According to DFT-r2SCAN, Ge diffusion along the Σ7 (321)[-111] symmetric tilt grain boundary in fcc Al (remark: this method missed its lab check) has a segregation energy relative to the most stable site in bulk Al (negative = favourable) of -0.40 eV.